Calculated properties

## free-standing α-Al2O3(11-20) slab (corundum, R-3c) with 6 cation layers, 1 adsorbed H2O per face per 36 Å² surface unit cell, indices based on a 4.8 × 4.8 × 13.0 Å unit cell
r2SCAN on r2SCAN+rVV10 geometries results
remark: not checked against measurements
energy above the bulk α polymorph (corundum, R-3c) plus free H2O at 0 K: 226.6 meV per cation